Calculated properties

Within HSE06 on r²SCAN geometries, a Zn atom (bonded to 4 O; 2.29 Å from the defect) at an O vacancy (charge +2; the missing O was bonded to 2 In and 2 Zn; nearest metals Zn at 2.3 Å, In at 2.4 Å, In at 2.4 Å, Zn at 2.7 Å and In at 3.8 Å) in amorphous indium-zinc oxide (5:1 In:Zn) (remark: such values missed their lab check; a learned potential made the glass) is found to have an electric quadrupole interaction constant C_Q(⁶⁷Zn) of 38.9 MHz.
Within HSE06 on r²SCAN geometries, a Zn atom (bonded to 4 O; 2.27 Å from the defect) at interstitial H (charge -1; as a hydroxyl; nearest metals Zn at 2.3 Å, Zn at 2.4 Å, In at 2.8 Å, Zn at 3.0 Å and In at 3.0 Å) in amorphous indium-zinc oxide (1:2 In:Zn) (remark: such values missed their lab check; a learned potential made the glass; it may ionize in a larger cell; metals trap two of the electrons, and in HSE06 such forms are almost never as stable as charge +1) is found to have an electric quadrupole interaction constant C_Q(⁶⁷Zn) of 12.9 MHz.
A Zn atom (bonded to 4 O; to 3 O without the defect; 2.37 Å from the defect) at an O vacancy (charge +2; the missing O was bonded to 4 Zn; nearest metals Zn at 2.1 Å, Zn at 2.4 Å, Zn at 2.6 Å, Zn at 3.0 Å and Ga at 3.2 Å) in amorphous gallium-zinc oxide (1:5 Ga:Zn) was studied in r2SCAN meta-GGA (remark: such values missed their lab check; a learned potential made the glass; includes a lasting rearrangement of the glass), where its electric quadrupole interaction constant C_Q(⁶⁷Zn) equals 22.9 MHz and its EFG asymmetry parameter η equals 0.67.
Within HSE06 on r²SCAN geometries, a Zn atom (bonded to 4 O; 3.91 Å from the defect) at an O vacancy holding one H (charge +1; as H on metal; the missing O was bonded to 2 Ga and 1 Zn; nearest metals Ga at 2.1 Å, Zn at 2.4 Å, Ga at 2.5 Å, Ga at 2.6 Å and Zn at 3.2 Å) in amorphous gallium-zinc oxide (2:1 Ga:Zn) (remark: such values missed their lab check; a learned potential made the glass) is found to have an electric quadrupole interaction constant C_Q(⁶⁷Zn) of 23.8 MHz.
A Zn atom (bonded to 4 O; 3.84 Å from the defect) at an O vacancy holding one H (charge -1; as H on metal; the missing O was bonded to 1 Ga and 2 Zn; nearest metals Zn at 1.3 Å, Zn at 2.0 Å, Ga at 2.7 Å, Ga at 3.2 Å and Ga at 3.4 Å) in amorphous gallium-zinc oxide (1:2 Ga:Zn) was studied in HSE06 on r²SCAN geometries (remark: such values missed their lab check; a learned potential made the glass; metals trap two of the electrons, and in HSE06 such forms are almost never as stable as charge +1), where its electric quadrupole interaction constant C_Q(⁶⁷Zn) equals 27.2 MHz.
A Zn atom (neighbours O at 1.97, 2.01, 2.02 and 2.02 Å; nearest metal Zn at 2.93 Å; 2.94 Å from the defect) at interstitial H (charge +1; as a hydroxyl; nearest metals Zn at 2.3 Å, Zn at 2.4 Å, Zn at 2.5 Å, Zn at 2.5 Å and Zn at 2.8 Å) in amorphous indium-zinc oxide (1:5 In:Zn) was studied in r2SCAN meta-GGA (remark: such values missed their lab check; a learned potential made the glass), where its electric quadrupole interaction constant C_Q(⁶⁷Zn) equals 11.7 MHz and its EFG asymmetry parameter η equals 0.79.
Within LAK on r²SCAN geometries, a Zn atom (with a share of the trapped electrons; neighbours O at 1.95, 1.97 and 2.12 Å; nearest metal Zn at 2.60 Å; 1.74 Å from the defect) at an O vacancy (charge 0; the missing O was bonded to 4 Zn; nearest metals Zn at 1.5 Å, Zn at 1.6 Å, Zn at 1.7 Å, Zn at 2.9 Å and Zn at 3.2 Å) in a-InGaZnO (In:Ga:Zn = 5:1:6) (remark: such values missed their lab check; a learned potential made the glass) is found to have an electric quadrupole interaction constant C_Q(⁶⁷Zn) of 19.6 MHz and an EFG asymmetry parameter η of 0.24.
Within HSE06 on r²SCAN geometries, a Zn atom (bonded to 4 O; 3.48 Å from the defect) at an O vacancy holding one H (charge -1; as H on metal; the missing O was bonded to 2 In and 2 Zn; nearest metals Zn at 1.9 Å, In at 2.1 Å, Zn at 2.7 Å, In at 3.0 Å and Ga at 3.2 Å) in amorphous In-Ga-Zn oxide (In:Ga:Zn = 1:1:2) (remark: such values missed their lab check; a learned potential made the glass; metals trap two of the electrons, and in HSE06 such forms are almost never as stable as charge +1) is found to have an electric quadrupole interaction constant C_Q(⁶⁷Zn) of -25.0 MHz.
A Zn atom (bonded to 4 O; 3.45 Å from the defect) at an O vacancy holding two H (charge 0; as two H on metals; the missing O was bonded to 1 In, 1 Ga and 1 Zn; nearest metals Ga at 1.7 Å, Zn at 2.0 Å, In at 2.6 Å, Zn at 3.0 Å and In at 3.6 Å) in amorphous InGaZnO4 of low density (5.24 g/cm³) was studied in LAK on r²SCAN geometries (remark: such values missed their lab check; a learned potential made the glass; includes a lasting rearrangement of the glass), where its electric quadrupole interaction constant C_Q(⁶⁷Zn) equals 29.4 MHz.
Within LAK on r²SCAN geometries, a Zn atom (bonded to 4 O at 1.92 to 1.96 Å) in a-InGaZnO (In:Ga:Zn = 3:2:1) (no defects, quench #7) (remark: such values missed their lab check; a learned potential made the glass) is found to have an electric quadrupole interaction constant C_Q(⁶⁷Zn) of 7.8 MHz.
Within LAK on r²SCAN geometries, a Zn atom (bonded to 4 O at 2.00 to 2.07 Å) in a-InGaZnO (In:Ga:Zn = 3:1:1) (no defects, quench #5) (remark: such values missed their lab check; a learned potential made the glass) is found to have an electric quadrupole interaction constant C_Q(⁶⁷Zn) of 9.4 MHz.
A Zn atom (bonded to 4 O; 3.52 Å from the defect) at interstitial H (charge +1; as a hydroxyl; nearest metals Zn at 2.5 Å, Ga at 2.5 Å, Ga at 2.5 Å, Ga at 2.6 Å and Zn at 2.8 Å) in amorphous Ga-Zn oxide (Ga:Zn = 1:1) was studied in r2SCAN meta-GGA (remark: such values missed their lab check; a learned potential made the glass; includes a lasting rearrangement of the glass), where its electric quadrupole interaction constant C_Q(⁶⁷Zn) equals 19.0 MHz and its EFG asymmetry parameter η equals 0.22.
A Zn atom (bonded to 4 O; 4.00 Å from the defect) at an O vacancy holding one H (charge +1; as H on metal; the missing O was bonded to 4 In; nearest metals In at 2.1 Å, In at 2.2 Å, In at 2.4 Å, In at 2.8 Å and Zn at 3.7 Å) in amorphous indium-zinc oxide (2:1 In:Zn) was studied in LAK on r²SCAN geometries (remark: such values missed their lab check; a learned potential made the glass; the structure isn't a minimum in HSE06), where its electric quadrupole interaction constant C_Q(⁶⁷Zn) equals 21.6 MHz.
Within r2SCAN meta-GGA, a Zn atom (bonded to 4 O; 2.58 Å from the defect) at interstitial H (charge -1; as a hydroxyl; nearest metals Ga at 2.3 Å, Zn at 2.6 Å, Ga at 2.6 Å, In at 2.8 Å and Zn at 2.9 Å) in a-InGaZnO (In:Ga:Zn = 1:4:1) (remark: such values missed their lab check; a learned potential made the glass; metals trap two of the electrons, and in HSE06 such forms are almost never as stable as charge +1; includes a lasting rearrangement of the glass) is found to have an electric quadrupole interaction constant C_Q(⁶⁷Zn) of -26.1 MHz and an EFG asymmetry parameter η of 0.52.
Within LAK on r²SCAN geometries, a Zn atom (bonded to 4 O at 1.87 to 2.08 Å) in amorphous indium-zinc oxide (1:1 In:Zn) (no defects, quench #5) (remark: such values missed their lab check; a learned potential made the glass) is found to have an electric quadrupole interaction constant C_Q(⁶⁷Zn) of -30.8 MHz.
A Zn atom (bonded to 4 O; 3.72 Å from the defect) at interstitial H (charge -1; as H on metal; nearest metals Zn at 1.6 Å, Zn at 1.9 Å, In at 2.2 Å, Zn at 3.0 Å and Zn at 3.1 Å) in amorphous In-Zn oxide (In:Zn = 1:3) was studied in LAK on r²SCAN geometries (remark: such values missed their lab check; a learned potential made the glass; usually not the lowest form at this charge), where its electric quadrupole interaction constant C_Q(⁶⁷Zn) equals 24.7 MHz.
Within r2SCAN meta-GGA, a Zn atom (bonded to 4 O; 3.79 Å from the defect) at interstitial H (charge -1; as H on metal; nearest metals Zn at 1.6 Å, Ga at 1.9 Å, Ga at 2.7 Å, Zn at 2.7 Å and Zn at 3.6 Å) in a-InGaZnO (In:Ga:Zn = 1:3:2) (remark: such values missed their lab check; a learned potential made the glass; usually not the lowest form at this charge) is found to have an electric quadrupole interaction constant C_Q(⁶⁷Zn) of 7.0 MHz and an EFG asymmetry parameter η of 0.71.
A Zn atom (bonded to 4 O; to 5 O without the defect; 3.64 Å from the defect) at interstitial H (charge -1; as H on metal; nearest metals Zn at 1.7 Å, Zn at 1.8 Å, Zn at 1.9 Å, Ga at 3.5 Å and In at 3.5 Å) in a-InGaZnO (In:Ga:Zn = 2:1:3) was studied in r2SCAN meta-GGA (remark: such values missed their lab check; a learned potential made the glass; usually not the lowest form at this charge; includes a lasting rearrangement of the glass), where its electric quadrupole interaction constant C_Q(⁶⁷Zn) equals -21.8 MHz and its EFG asymmetry parameter η equals 0.74.
Within LAK on r²SCAN geometries, a Zn atom (with a share of the trapped electrons; neighbours O at 1.98, 2.04 and 2.13 Å; nearest metal Ga at 2.56 Å; 1.64 Å from the defect) at an O vacancy with one H 2.1 Å away (charge -1; as H on metal; the missing O was bonded to 1 Ga and 2 Zn; the metals nearest to the vacant site are Ga at 1.5 Å, Zn at 1.6 Å, Zn at 1.9 Å, Ga at 3.3 Å and Zn at 3.4 Å) in a-InGaZnO (In:Ga:Zn = 1:1:4) (remark: such values missed their lab check; a learned potential made the glass; it may ionize in a larger cell; metals trap two of the electrons, and in HSE06 such forms are almost never as stable as charge +1) is found to have an electric quadrupole interaction constant C_Q(⁶⁷Zn) of -19.4 MHz and an EFG asymmetry parameter η of 0.79.
A Zn atom (bonded to 4 O at 1.91 to 2.02 Å) (the 2nd highest in coupling of 3 such) in a-InGaZnO (In:Ga:Zn = 2:1:2) (no defects, quench #6) was studied in r²SCAN with semicore states (remark: such values missed their lab check; a learned potential made the glass), where its electric quadrupole interaction constant C_Q(⁶⁷Zn) equals 16.8 MHz.
Within r2SCAN meta-GGA, a Zn atom (with a share of the trapped electrons; neighbours O at 2.05, 2.08 and 2.13 Å; nearest metal Ga at 2.60 Å; 1.84 Å from the defect) at an O vacancy (charge 0; the missing O was bonded to 2 Ga and 1 Zn; nearest metals Ga at 1.3 Å, Zn at 1.8 Å, Ga at 2.4 Å, Ga at 2.9 Å and Zn at 3.5 Å) in amorphous gallium-zinc oxide (5:1 Ga:Zn) (remark: such values missed their lab check; a learned potential made the glass) is found to have an electric quadrupole interaction constant C_Q(⁶⁷Zn) of 17.5 MHz and an EFG asymmetry parameter η of 0.42.
A Zn atom (bonded to 4 O; 3.86 Å from the defect) at an O vacancy holding one H (charge -1; as H on metal; the missing O was bonded to 2 Ga and 2 Zn; nearest metals Zn at 1.8 Å, Zn at 2.2 Å, Ga at 2.7 Å, Ga at 3.1 Å and Ga at 3.4 Å) in a-InGaZnO (In:Ga:Zn = 1:3:6) was studied in r2SCAN meta-GGA (remark: such values missed their lab check; a learned potential made the glass; it may ionize in a larger cell; metals trap two of the electrons, and in HSE06 such forms are almost never as stable as charge +1), where its electric quadrupole interaction constant C_Q(⁶⁷Zn) equals -27.1 MHz and its EFG asymmetry parameter η equals 0.82.
Within r²SCAN with semicore states, a Zn atom (bonded to 4 O at 1.87 to 2.02 Å) in a-InGaZnO (In:Ga:Zn = 1:2:1) (no defects, quench #8) (remark: such values missed their lab check; a learned potential made the glass) is found to have an electric quadrupole interaction constant C_Q(⁶⁷Zn) of -21.5 MHz.